First-principles data

OH-covered a-SiO2 with 4.1 OH nm⁻², reaction O-H* + SiMe3(OEt) → O-SiMe2(OEt)* + CH4 (first ligand exchange), in-plane supercell area 1.45 nm²
functional: RPBE//r²SCAN+rVV10
remark: not checked against measurements; one patch of a glass that a learned potential made
E_ads of the unreacted molecule (negative = bound): 0.10 eV
energy change on going from the separated reactants to the separated products: -1.07 eV
reaction energy at the most stable site found, from separated reactants to separated products: -1.33 eV
reaction energy ΔE, separated reactants → adsorbed products (before desorption): -0.99 eV
desorption energy of the gaseous product: -0.07 eV

stepped Si(001)-2x1:H surface, SB steps, rebonded edge structure, reaction SiCl4(g) + H* → SiCl3* + HCl(g) (exchange with a surface group; the two bonds swap partners) at a surface Si atom that is rebonded to a step, in-plane supercell area 4.73 nm²
functional: rev-vdW-DF2//r²SCAN+rVV10
remark: not checked against measurements
E_ads of the unreacted molecule (negative = bound): -0.36 eV
energy change on going from the separated reactants to the separated products: 0.27 eV
reaction energy ΔE, separated reactants → adsorbed products (before desorption): 0.03 eV
desorption energy of the gaseous product: 0.24 eV

(100)-oriented Si0.5Ge0.5 with every surface dimer passivated as Si–OH and Ge–H, on alternate sides of the dimer row, etch step (*Ge)(*GeH)(*Si)Si(OH) + HF(g) → (*GeH)(*Si)SiF(OH) + *GeH (HF breaking the Si-Ge back bond), 1.22 nm² surface cell, reaction at Si breaking its 2.39 Å bond, initial-state bond distances 1.66 Å (O), 2.36 Å (Si), 2.39 Å (Ge) and 2.47 Å (Ge)
functional: RPBE//r²SCAN+rVV10
remark: not checked against measurements; one random arrangement of the alloy
adsorption energy ΔE_ads of the unreacted species (more negative = more strongly bound): -0.32 eV
reaction energy from separated reactants to product: -0.19 eV